Calculated properties

Calculations on hexagonal ClCoHO (P63mc) with r2SCAN+rVV10 yield a density of 3.77 g/cm³, an energy above competing phases of 28 meV/atom and a cohesive energy of 3.97 eV/atom.

With DFT-r2SCAN, we obtain for rhombohedral BeC4Sr (R32) a density of 2.12 g/cm³, an energy above competing phases of 340 meV/atom and a cohesive energy of 5.82 eV/atom.

With r2SCAN+rVV10, we obtain for cubic silver bismuth ditelluride (Fd-3m) a density of 8.18 g/cm³, an energy above competing phases of 13 meV/atom and a cohesive energy of 2.87 eV/atom. In the lab, AgBiTe2 (room-temperature phase, hexagonal) shows a density of 8.3 g/cm³ (298 K, not thermodynamically stable, X-ray).

Calculations on YMg2Ni9 (R-3m) with DFT-r2SCAN yield a density of 7.08 g/cm³, an energy above competing phases of -5 meV/atom, a cohesive energy of 4.35 eV/atom and a states at Fermi level of 0.66 per eV per atom.

With DFT-PBE, we obtain for monoclinic magnesium disulfate (P21) a density of 2.34 g/cm³, an energy above competing phases of -68 meV/atom and a cohesive energy of 4.58 eV/atom.

Calculations on monoclinic BaNNdO (P21/c) with DFT-PBE yield a density of 5.76 g/cm³.

Calculations on monoclinic Bi2ClInSe4 (C2/m) with r2SCAN+rVV10 yield a density of 7.02 g/cm³, an energy above competing phases of 3 meV/atom and a cohesive energy of 3.15 eV/atom.

With DFT-r2SCAN, we obtain for tetragonal Cu3O8ScSr4 (P4/mnc) a density of 5.16 g/cm³, an energy above competing phases of 40 meV/atom and a cohesive energy of 5.21 eV/atom.

Calculations on orthorhombic chromium antimony triselenide (Pnma) with DFT-r2SCAN yield a density of 5.62 g/cm³, an energy above competing phases of -21 meV/atom and a cohesive energy of 3.30 eV/atom.

With DFT-r2SCAN, we obtain for trigonal Al2DyGe2 (P-3m1) a density of 5.85 g/cm³, an energy above competing phases of -46 meV/atom and a states at Fermi level of 0.29 per eV per atom.

With DFT-r2SCAN, we obtain for tetragonal AcHfLiO4 (P4/nmm) a density of 7.96 g/cm³ and a cohesive energy of 6.66 eV/atom.

Calculations on orthorhombic Co4GaMn (Cmmm) with DFT-r2SCAN yield a density of 8.53 g/cm³, an energy above competing phases of 13 meV/atom, a cohesive energy of 4.31 eV/atom and a states at Fermi level of 0.69 per eV per atom.

Calculations on hexagonal B2CaNi3 (P6/mmm) with DFT-r2SCAN yield a density of 6.03 g/cm³, a cohesive energy of 5.09 eV/atom and a states at Fermi level of 0.42 per eV per atom.

Calculations on monoclinic diboron trioxide (Cc) with DFT-r2SCAN yield a density of 2.18 g/cm³, an energy above competing phases of 38 meV/atom and a cohesive energy of 6.69 eV/atom. In experiments on B2O3 (amorphous), the density is 1.81 g/cm³ (quenched glass). In experiments on B2O3 (phase not stated), the cohesive energy is 754.43 kcal/mol (single crystal, atomization enthalpy at 298.15 K).

Calculations on monoclinic GaO6TbW (P21) (spin-restricted) with r2SCAN+U yield a density of 7.82 g/cm³.

With r2SCAN+rVV10, we obtain for molybdomenite (lead(II) selenite) a density of 7.14 g/cm³, an energy above competing phases of -63 meV/atom and a cohesive energy of 4.03 eV/atom. Measurements on it find a density of 7 g/cm³ (monoclinic, 298 K).

With DFT-PBE, we obtain for thortveitite-type scandium digermanate (C2/m) a density of 4.08 g/cm³, an energy above competing phases of 0 meV/atom and a cohesive energy of 5.93 eV/atom.

With r2SCAN+U+rVV10, we obtain for monoclinic Cl9Li7O2V2 (C2/m) a density of 2.52 g/cm³ and an energy above competing phases of 74 meV/atom.

With DFT-PBE, we obtain for monoclinic BiLuO4 (C2/c) a density of 9.41 g/cm³, an energy above competing phases of 23 meV/atom and a cohesive energy of 5.15 eV/atom.

With r2SCAN+rVV10, we obtain for monoclinic K2O7Ti3 (P21/m) a density of 3.50 g/cm³, an energy above competing phases of -7 meV/atom and a cohesive energy of 6.14 eV/atom.

With DFT-PBE, we obtain for rhombohedral H6ScTi3 (R-3m) a density of 3.63 g/cm³, an energy above competing phases of 30 meV/atom, a cohesive energy of 3.83 eV/atom and a states at Fermi level of 0.57 per eV per atom.

With DFT-PBE, we obtain for cubic PtRe3Ta4 (Im-3m) a density of 18.51 g/cm³, an energy above competing phases of 123 meV/atom, a cohesive energy of 8.05 eV/atom and a states at Fermi level of 0.60 per eV per atom.

With DFT-r2SCAN, we obtain for tetragonal BaCsO4Ru (P4/nmm) a density of 6.25 g/cm³, an energy above competing phases of 41 meV/atom and a cohesive energy of 4.77 eV/atom.

Calculations on tetragonal AlCdLaO4 (I4mm) with DFT-r2SCAN yield a density of 6.74 g/cm³, an energy above competing phases of 113 meV/atom and a cohesive energy of 5.68 eV/atom.